crystal & space group & method & result \\
\hline
Dy₄Si₃S₁₂ & P2₁/c, No. 14 & r²SCAN & conduction-band effective mass along b 1.8 m0; conduction-band effective mass 7° off the bc-plane normal 3.0 m0; effective mass of electrons at an angle of 7° to the crystallographic c axis 3.8 m0 \\
ordered Mg₀.₅Zn₀.₅Po & I4̄2d, No. 122 & r²SCAN+rVV10 & electron effective mass in the ab plane 0.073 m0; electron effective mass along the c axis 0.071 m0 \\
RbMgAsS₃ & P2₁/m, No. 11 & r²SCAN+rVV10 & conduction-band effective mass along b 0.16 m0; electron effective mass along a direction 3° from [100] 2.9 m0; electron effective mass at 3° from the normal to the ab plane 38 m0 \\
MgV2Cl6 & C2/m & r²SCAN+U+rVV10 & conduction-band effective mass along b 2.2 m0; electron effective mass along a direction 5° from [100] 4.4 m0; electron effective mass at 5° from the normal to the ab plane 30 m0 \\